| formula | symmetry | functional | calculated bandgap [eV] |
|---|---|---|---|
| AuCs₆SbPo | Imm2, No. 44 | HSE06 | 0.9 |
| MnTaSi | P6̄2m, No. 189 | r2SCAN | 0.0 |
| Fe₅Na₃O₉ | C2/c, No. 15 | r²SCAN+U | 2.6 |
| MnTlCs₂Cl₆ | R3̄m, No. 166 | PBE+U | 0.0 |